Simulation summary

## Sb adatom on Al(110)
transition-state theory on r²SCAN+rVV10 results
remark: this method missed its lab check on barriers
rate per path of hopping in the second easiest direction (25 °C): 0.40 s⁻¹
rate per path of hopping in the second easiest direction (100 °C): 130 s⁻¹
rate per path of hopping in the second easiest direction (250 °C): 97000 s⁻¹
rate per path of hopping in the second easiest direction (400 °C): 3.8e+06 s⁻¹

## Co adatom on Rh(110)
transition-state theory on PBEsol results
remark: the same calculation in r2SCAN+rVV10 missed its lab check on barriers
rate per path of hopping in the second easiest direction (25 °C): 5.4e-13 s⁻¹
rate per path of hopping in the second easiest direction (100 °C): 4.8e-08 s⁻¹
rate per path of hopping in the second easiest direction (250 °C): 0.021 s⁻¹
rate per path of hopping in the second easiest direction (400 °C): 28 s⁻¹

## a single Cl adatom on bare NiAl(110)
transition-state theory on RPBE with r²SCAN+rVV10's prefactor results
remark: the same calculation in r2SCAN+rVV10 missed its lab check on barriers
rate per path of hopping in the second easiest direction (25 °C): 2.2e+09 s⁻¹
rate per path of hopping in the second easiest direction (100 °C): 9.9e+09 s⁻¹
rate per path of hopping in the second easiest direction (250 °C): 5.5e+10 s⁻¹
rate per path of hopping in the second easiest direction (400 °C): 1.4e+11 s⁻¹

## Ag adatom on Mo(100)
transition-state theory on RPBE with PBEsol's prefactor results
remark: the same calculation in r2SCAN+rVV10 missed its lab check on barriers
rate per path of hopping in the second easiest direction (25 °C): 1.6e+06 s⁻¹
rate per path of hopping in the second easiest direction (100 °C): 2.6e+07 s⁻¹
rate per path of hopping in the second easiest direction (250 °C): 6.5e+08 s⁻¹
rate per path of hopping in the second easiest direction (400 °C): 3.9e+09 s⁻¹

## a single Na adatom on Si(100)-(2×1), with one H on each dimer atom
transition-state theory on r²SCAN+rVV10 results
remark: this method missed its lab check on barriers; may depend on the cell and k-mesh
rate per path of hopping in the second easiest direction (25 °C): 280000 s⁻¹
rate per path of hopping in the second easiest direction (100 °C): 5e+06 s⁻¹
rate per path of hopping in the second easiest direction (250 °C): 1.4e+08 s⁻¹
rate per path of hopping in the second easiest direction (400 °C): 8.6e+08 s⁻¹

## H adatom on W(100)
transition-state theory on RPBE with r²SCAN+rVV10's prefactor results
remark: the same calculation in r2SCAN+rVV10 missed its lab check on barriers
rate per path of hopping in the second easiest direction (25 °C): 1500 s⁻¹
rate per path of hopping in the second easiest direction (100 °C): 170000 s⁻¹
rate per path of hopping in the second easiest direction (250 °C): 3.9e+07 s⁻¹
rate per path of hopping in the second easiest direction (400 °C): 8.3e+08 s⁻¹

## N₁ on bare anatase TiO$_{2}$(101)
transition-state theory on rev-vdW-DF2 with r²SCAN+rVV10's prefactor results
remark: the same calculation in r2SCAN+rVV10 missed its lab check on barriers; it may desorb before it hops
rate per path of hopping in the second easiest direction (25 °C): 4.4e-30 s⁻¹
rate per path of hopping in the second easiest direction (100 °C): 1.7e-21 s⁻¹
rate per path of hopping in the second easiest direction (250 °C): 1.1e-11 s⁻¹
rate per path of hopping in the second easiest direction (400 °C): 2.9e-06 s⁻¹

## a single Au adatom on bare GaAs(110)
transition-state theory on PBEsol with r²SCAN+rVV10's prefactor results
remark: the same calculation in r2SCAN+rVV10 missed its lab check on barriers
rate per path of hopping in the second easiest direction (25 °C): 0.0024 s⁻¹
rate per path of hopping in the second easiest direction (100 °C): 2.3 s⁻¹
rate per path of hopping in the second easiest direction (250 °C): 5500 s⁻¹
rate per path of hopping in the second easiest direction (400 °C): 410000 s⁻¹

## single Zn atom adsorbed on the bare ($\bar{1}$11) surface of monoclinic HfO$_{2}$
transition-state theory on PBEsol with r²SCAN+rVV10's prefactor results
remark: the same calculation in r2SCAN+rVV10 missed its lab check on barriers
rate per path of hopping in the second easiest direction (25 °C): 5.9e+08 s⁻¹
rate per path of hopping in the second easiest direction (100 °C): 4.9e+09 s⁻¹
rate per path of hopping in the second easiest direction (250 °C): 5.7e+10 s⁻¹
rate per path of hopping in the second easiest direction (400 °C): 2.2e+11 s⁻¹

## isolated Mo adatom on Cu(100) with 25% Cr in the top layer
transition-state theory on RPBE with PBEsol's prefactor results
remark: not checked against measurements; functionals disagree on its spin; the added element's arrangement is assumed
rate per path of hopping in the second easiest direction (25 °C): 6.7e-05 s⁻¹
rate per path of hopping in the second easiest direction (100 °C): 0.17 s⁻¹
rate per path of hopping in the second easiest direction (250 °C): 1300 s⁻¹
rate per path of hopping in the second easiest direction (400 °C): 180000 s⁻¹

## single C atom adsorbed on clean orthorhombic NiSi(010) (Pnma axes, b shortest)
transition-state theory on RPBE with r²SCAN+rVV10's prefactor results
remark: the same calculation in r2SCAN+rVV10 missed its lab check on barriers; the thin slab distorts; the surface is metastable, as it has a lower form; the prefactor is assumed, and may be tenfold off
rate per path of hopping in the second easiest direction (25 °C): 4.9e-12 s⁻¹
rate per path of hopping in the second easiest direction (100 °C): 4.1e-07 s⁻¹
rate per path of hopping in the second easiest direction (250 °C): 0.18 s⁻¹
rate per path of hopping in the second easiest direction (400 °C): 240 s⁻¹